According to HSE, cubic BiLuRa₂O₆ (Fm3̄m, no. 225) has a cell volume per atom of 15.9 Å3/atom. According to r²SCAN+rVV10, cubic Th₂PoTe (Fm3̄m, no. 225) has a cell volume per atom of 29.4 Å3/atom. According to r²SCAN, trigonal ZrHf₂S₆ (P3̄1m, no. 162) has a cell volume per atom of 23.7 Å3/atom. At the rev-vdW-DF2 level, triclinic Hg₂O (P1̄, no. 2) shows a cell volume per atom of 19.7 Å3/atom. According to r²SCAN, orthorhombic LaB₂N₂ (Cmmm, no. 65) has a cell volume per atom of 11.4 Å3/atom. According to r²SCAN, HfTiC2 (R-3m) has a cell volume per atom of 11.3 Å3/atom. According to HSE, tetragonal HgRbGeF₆ (I4/mmm, no. 139) has a cell volume per atom of 37.6 Å3/atom. According to GGA-PBEsol, tetragonal Ir₂SrAs₂ (I4/mmm, no. 139) has a cell volume per atom of 19.6 Å3/atom. At the r²SCAN+rVV10 level, rhombohedral NaICl₆ (R3̄, no. 148) shows a cell volume per atom of 26.7 Å3/atom. According to r²SCAN+rVV10, Pt2H (Cm) has a cell volume per atom of 11.9 Å3/atom. At the r²SCAN+rVV10 level, monoclinic MoTeO₅ (P2₁, no. 4) shows a cell volume per atom of 14.9 Å3/atom. At the r²SCAN+rVV10 level, trigonal Ac₂O₂CN₂ (P3̄m1, no. 164) shows a cell volume per atom of 18.1 Å3/atom.